Sr2Ir2Al7Cd (P2/m, No. 10) was studied in HSE, where its calculated band-gap energy equals 0.00 eV.

MgBeZn4Se6 (P3m1, No. 156) was studied in r²SCAN, where its calculated band-gap energy equals 2.20 eV.

Ir7Co (Fm-3m, No. 225) was studied in r²SCAN, where its calculated band-gap energy equals 0.00 eV.

Within GW (G0W0 from PBEsol), β-MoGe2 (I4/mmm) (+2.4% biaxial strain in the (100) plane) is found to have a calculated band-gap energy of 0.00 eV. Experimentally, unstrained MoGe2 (phase not stated) has a band gap of 0 eV (metallic, no gap).

Within TASK, ScInTe3 (Cmc21, No. 36) (under uniaxial strain of -3% in the [100] direction) is found to have a calculated band-gap energy of 0.98 eV.

VSn4S10 (P-3m1, No. 164) was studied in rVV10, where its calculated band-gap energy equals 0.00 eV.

RuAsSe (P21, No. 4) was studied in HSE, where its calculated band-gap energy equals 1.75 eV.

GaAl4BAs6 (P3m1, No. 156) was studied in HSEsol, where its calculated band-gap energy equals 0.93 eV.

Y4PdAu2Zn (R-3m, No. 166) was studied in r2SCAN+rVV10, where its calculated band-gap energy equals 0.00 eV.

Zr6GaAl (P-6m2) was studied in HSEsol, where its calculated band-gap energy equals 0.00 eV.

Within vdW-DF2, Zr5CrN6 (C2/m) (on the lattice of Ti5CrN6) is found to have a calculated band-gap energy of 0.00 eV.

GeBr4 (C2/c) (at 8 GPa) was studied in HSE06+D3, where its calculated band-gap energy equals 3.66 eV.

Within PBEsol+DMFT, MnIr3O8 (R-3m, No. 166) (under uniaxial strain of +2% in the [11-20] direction) is found to have a calculated band-gap energy of 0.00 eV.

Ti4InN2S (P-6m2, No. 187) ((11-20) biaxial strain, ε = +2.4%) was studied in HSEsol, where its calculated band-gap energy equals 0.00 eV.

Ba3SrMg4 (P4/mmm) was studied in HSE12s, where its calculated band-gap energy equals 0.00 eV.

MnPt7 (Cmmm, No. 65) (+1.5% biaxial strain in (001), no Poisson relaxation) was studied in r²SCAN, where its calculated band-gap energy equals 0.00 eV.

Within HSE06+D3, In4Ga2Se5S (P3m1, No. 156) (under uniaxial strain of -1.2% in the [1-100] direction) is found to have a calculated band-gap energy of 1.44 eV.

Within DD-RSH-CAM, Sc2S2Se (Immm) (+4.5% shear strain between [001] and [100]) is found to have a calculated band-gap energy of 2.41 eV.

Within optB88-vdW, ε1-Cu3Ge (Pmmn) (+1% uniaxial strain along [100]) is found to have a calculated band-gap energy of 0.00 eV.

Within HSE, Sr3ZnO4 (Pm-3m) is found to have a calculated band-gap energy of 1.33 eV.

NbMoW5 (Cm, No. 8) was studied in r²SCAN, where its calculated band-gap energy equals 0.00 eV.

Co2NiCu3Sn2 (Pm) (-0.5% uniaxial strain along [001]) was studied in GGA-PBEsol, where its calculated band-gap energy equals 0.00 eV.

V2Pd3 (I4/mmm, No. 139) (under uniaxial strain of +1.5% in the [110] direction) was studied in BLYP, where its calculated band-gap energy equals 0.00 eV.

Within PBEsol+DMFT, Cu2MoSe4 (Aem2, No. 39) is found to have a calculated band-gap energy of 0.00 eV.